Computed values

According to r2SCAN, In₂Ga₃AlAs₆ [No. 1] (biaxially strained by +2.4% in the (001) plane) has an orientationally averaged effective hole mass (harmonic average) of 0.109 mₑ, a strain-induced change in total energy of 12.67 meV per atom and an average in-plane stress (tensile positive) of 3.389 GPa. According to PBEsol, YSc₄InN₆ [No. 8] has an orientationally averaged effective hole mass (harmonic average) of 0.396 mₑ. At the PBE+D2 level, a 2D sheet of GePH₆F (remark: doubtful) shows an orientationally averaged effective hole mass (harmonic average) of 4.967 mₑ. At the PBEsol level, PbCdTe2 [P3m1] (remark: doubtful) shows an orientationally averaged effective hole mass (harmonic average) of 0.436 mₑ. According to r2SCAN+D3(BJ), Al₃P₂As [No. 156] has an orientationally averaged effective hole mass (harmonic average) of 0.337 mₑ, a Voigt–Reuss–Hill shear modulus of 49.49 GPa, a modulus of elasticity (Hill average) of 125.0 GPa, a C11 of 163.6 GPa and a C12 of 55.09 GPa. At the PBE level, Cd₄SeTe₃ [No. 115] shows an orientationally averaged effective hole mass (harmonic average) of 0.132 mₑ, a Voigt–Reuss–Hill shear modulus of 13.35 GPa, a modulus of elasticity (Hill average) of 35.74 GPa, a C11 of 58.66 GPa and a C12 of 21.24 GPa. At the r2SCAN level, SnSi₂ [No. 44] ([010]–[001] shear strain: +2.25%) shows an orientationally averaged effective hole mass (harmonic average) of 0.151 mₑ, a strain-induced change in total energy of 2.337 meV per atom and a stress in shear of 1.349 GPa. At the LDA level, Ba₂SnTiO₆ [No. 99] ([001]–[100] shear strain: +4.5%) (remark: doubtful) shows an orientationally averaged effective hole mass (harmonic average) of 1.096 mₑ.